First-principles data

PBEsol gives Si: the Si(001) surface with 1 As, 2 Cl and 2 H added, structure 9ac778 an energy from the start of -3.82 eV.